{"compound": "monoclinic Zn2PbSnS4", "space_group": "P2/m", "method": "PBEsol", "Debye characteristic temperature from elastic data [K]": 244.8}
{"compound": "trigonal GaSi2HS", "space_group": "P3m1", "method": "rev-vdW-DF2", "electron effective mass [mₑ]": 0.23}
{"compound": "Mg2CdZn2O5", "space_group": "Imm2", "method": "r2SCAN", "remark": "without LO-TO splitting", "ω_max(Γ) [cm^-1]": 635}
{"compound": "trigonal ordered ZrS1.5Te0.5", "space_group": "P3m1", "method": "BEEF-vdW", "volume per atom [A^3/atom]": 27.0}
{"compound": "monoclinic ordered Mg0.25Cd0.5Zn0.25Se", "space_group": "Pm", "system": "under an applied pressure of 0.5 GPa", "method": "r2SCAN", "a-axis length [Å]": 6.893, "length of lattice vector b [Å]": 4.199, "c-axis length [Å]": 7.297, "density [g/cc]": 4.957, "mean NN distance [Å]": 2.532, "shortest center-to-vertex distance in the Mg coordination polyhedron [Å]": 2.558}
{"compound": "Cu2CdPbS2Se2", "space_group": "Fmm2", "method": "LDA", "remark": "doubtful: it includes the strain energy of another functional's geometry", "E_form [eV per atom]": -0.28}
{"compound": "tetragonal SrGeSSe", "space_group": "P4/mmm", "method": "PET-OMat-S (machine-learned potential)", "volume per atom [A^3/atom]": 26.2}
{"compound": "orthorhombic ordered Zn0.4Cd0.6S0.2Se0.8", "space_group": "Imm2", "system": "ε_biax = +1.5% in the (001) plane", "method": "r2SCAN", "lowest zone-center optical phonon frequency (negative if imaginary) [cm^-1]": 39.67}
{"compound": "monoclinic Ba4FeCuO6", "space_group": "C2/m", "method": "r2SCAN+rVV10", "largest local spin magnetic moment μ_spin [μ_B]": 2.570}
{"compound": "tetragonal Nb2S", "space_group": "P4/nmm", "method": "BEEF-vdW", "lowest zone-center optical phonon frequency (negative if imaginary) [cm^-1]": 66.61}
{"compound": "tetragonal AcZn2PN4", "space_group": "I-42m", "system": "+2.25% biaxial strain parallel to (100), zero out-of-plane strain", "method": "r2SCAN", "mean NN distance [Å]": 1.903, "shortest center-to-vertex distance in the Ac coordination polyhedron [Å]": 2.610, "maximum distance from Ac to its first-shell neighbors [Å]": 2.610}
{"compound": "tetragonal Cs2GaCl5", "space_group": "I4mm", "method": "HSE06", "remark": "doubtful", "harmonic average of the effective mass of holes over crystal directions [mₑ]": 2.882}